HSE06 run on wurtzite AlN in P63mc, Hf on Al's site next to S on N's site, charge +1, spin 1/2, about Cs symmetry, nucleus: Al with 3 N at 1.85 to 1.86 Å and 1 S at 2.21 Å, 3.83 Å from the atom with the most spin (remark: the isotropic part lacks core polarization) finished: ²⁷Al principal hyperfine constant Aii (smallest in magnitude) = 38.5 MHz, aluminum-27 A-tensor principal value ranked second by magnitude = 38.7 MHz, largest-magnitude principal value of the ²⁷Al hyperfine tensor = 49.8 MHz